Calculated properties

The reaction WF5* + H2 → WHF4* + HF on model SiOCH surface (methylated a-SiO2, 2.8 Si-CH3 and 1.4 OH per nm²) bearing O-WF5* formed from O-H* and WF6 with release of HF (lateral cell area 1.45 nm², under 10 Pa of gas) was studied in transition-state theory on HSE06-D3(BJ)//r2SCAN+rVV10 (remark: not checked against measurements; one patch of a glass that a learned potential made; the slab may have a lower form), where its log10 of the site-normalized net reaction rate in s⁻¹ at 150 °C, with competing channels neglected equals -18.7, its log10 of the site-normalized net reaction rate in s⁻¹ at 250 °C, with competing channels neglected equals -14.7, its log10 of the site-normalized net reaction rate in s⁻¹ at 350 °C, with competing channels neglected equals -12.0 and its log10 of the site-normalized net reaction rate in s⁻¹ at 450 °C, with competing channels neglected equals -10.1.